{"compound": "SrMg2Au", "space_group": "Cmcm, no. 63", "system": "(110) facet, film 16.4 angstroms in thickness", "method": "BEEF-vdW", "remark": "doubtful: it includes the strain energy of another functional's geometry", "surface energy [J/m²]": 0.8}
{"compound": "K3Na2I5", "space_group": "Immm, no. 71", "system": "(010) facet, film 6.8 angstroms in thickness", "method": "hybrid DFT (HSE06)", "surface energy [J/m²]": 0.1}